Computed values

When a (103)-oriented surface of Mg₃Pd₄Si (space group P4/mmm) is calculated with r2SCAN meta-GGA, the surface energy is 1.16 J m⁻².
We ran r2SCAN+rVV10 on Ba₉Bi₂Te₆ (space group P2₁/c) and found that its magnetic moment is 0.00 μB/atom.
We ran HSE06+D3 on BaSe2 (space group P63/mmc) and found that its magnetic moment is 0.00 μB/atom.
When a C substitutional on N (C(N)) in ordered HfNI₀.₅Br₀.₅ (space group P2₁/m) is calculated with the study of a defect (r2SCAN+rVV10, along one configuration coordinate), the acceptor-related photoluminescence bandwidth (room temperature) is 0.39 eV and the Huang-Rhys factor of the defect is 7.5.